Computed values

At the r2SCAN shifted to the HSE06 gap level, Na3Ca2ReO6 (C2/m) shows a refractive index at long wavelengths of 1.96, an electronic permittivity of 3.83, a refractive index at 589 nm of 1.61, a birefringence at long wavelengths of 0.123, a birefringence at 589 nm of 0.779 and an onset of direct absorption at 1 per μm of 1.84 eV. At the r2SCAN+rVV10 shifted to the HSE06 gap level, CsK2CdBr5 (I4/mcm) shows a refractive index at long wavelengths of 1.75, an electronic permittivity of 3.05, a refractive index at 589 nm of 1.78, a birefringence at long wavelengths of 0.026, a birefringence at 589 nm of 0.029 and a Abbe number of 31.